Computed values

- orthorhombic tridymite (silicon dioxide) (#20): HSE06 distance from O to its farthest first-shell neighbor 1.610 Å